DFT results

Calculations on TiCoCu2 (P4/mmm) with GGA-PBEsol (remark: doubtful: the cell and its end members may not have kept one structure) yield a mixing enthalpy with respect to Pm$\bar{3}$m TiCu$_{3}$ and Pm$\bar{3}$m TiCo$_{3}$ of -70.63 meV per atom.